DFT results

We ran r²SCAN on Pt5Si (C2/m) and found that its absorption of a small sphere in water (400 to 700 nm) is 16 μm²/μm³ and its absorption of a small sphere in water (700 to 1350 nm) is 3.7 μm²/μm³.
We ran r²SCAN on Pt5Pd2Sc (I4/mmm) and found that its absorption of a small sphere in water (400 to 700 nm) is 13 μm²/μm³ and its absorption of a small sphere in water (700 to 1350 nm) is 3.0 μm²/μm³.
We ran r²SCAN on CaCu8Sb4 (I4/m) and found that its absorption of a small sphere in water (400 to 700 nm) is 13 μm²/μm³ and its absorption of a small sphere in water (700 to 1350 nm) is 7.4 μm²/μm³.
We ran r²SCAN on Sn2Rh4La3 (C2/m) and found that its absorption of a small sphere in water (400 to 700 nm) is 15 μm²/μm³ and its absorption of a small sphere in water (700 to 1350 nm) is 5.8 μm²/μm³.
We ran r²SCAN on AgCuNi2N (P4/mmm) and found that its absorption of a small sphere in water (400 to 700 nm) is 19 μm²/μm³ and its absorption of a small sphere in water (700 to 1350 nm) is 7.7 μm²/μm³.
When ZnMnSc2C (P4/mmm) is calculated with r²SCAN, the absorption of a small sphere in water (400 to 700 nm) is 17 μm²/μm³ and the absorption of a small sphere in water (700 to 1350 nm) is 6.0 μm²/μm³.
When IrIn3Sn (C2/m) is calculated with r²SCAN, the absorption of a small sphere in water (400 to 700 nm) is 15 μm²/μm³ and the absorption of a small sphere in water (700 to 1350 nm) is 4.4 μm²/μm³.
We ran r²SCAN on Pt6SrNaB2 (P6/mmm) and found that its absorption of a small sphere in water (400 to 700 nm) is 18 μm²/μm³ and its absorption of a small sphere in water (700 to 1350 nm) is 4.2 μm²/μm³.
We ran r²SCAN on CoSe5 (P2/m) and found that its absorption of a small sphere in water (400 to 700 nm) is 10 μm²/μm³ and its absorption of a small sphere in water (700 to 1350 nm) is 3.7 μm²/μm³.
We ran r²SCAN on Sn2Pd9La (P4/mmm) and found that its absorption of a small sphere in water (400 to 700 nm) is 15 μm²/μm³ and its absorption of a small sphere in water (700 to 1350 nm) is 3.6 μm²/μm³.
When AlPd2La2 (P4/mbm) is calculated with r²SCAN, the absorption of a small sphere in water (400 to 700 nm) is 20 μm²/μm³ and the absorption of a small sphere in water (700 to 1350 nm) is 6.2 μm²/μm³.
We ran r²SCAN on Mo3Ta13 (Amm2) and found that its absorption of a small sphere in water (400 to 700 nm) is 14 μm²/μm³ and its absorption of a small sphere in water (700 to 1350 nm) is 5.5 μm²/μm³.
We ran r²SCAN on Ga4RhLaGe2 (P4/mmm) and found that its absorption of a small sphere in water (400 to 700 nm) is 13 μm²/μm³ and its absorption of a small sphere in water (700 to 1350 nm) is 4.2 μm²/μm³.
When SrLa2Ag6 (P6/mmm) is calculated with r²SCAN, the absorption of a small sphere in water (400 to 700 nm) is 36 μm²/μm³ and the absorption of a small sphere in water (700 to 1350 nm) is 5.0 μm²/μm³.
When BiAlGa (P21/m) is calculated with r²SCAN, the absorption of a small sphere in water (400 to 700 nm) is 9.4 μm²/μm³ and the absorption of a small sphere in water (700 to 1350 nm) is 2.1 μm²/μm³.
We ran r²SCAN on PtBiSrO6 (P312) and found that its absorption of a small sphere in water (400 to 700 nm) is 6.2 μm²/μm³ and its absorption of a small sphere in water (700 to 1350 nm) is 4.6 μm²/μm³.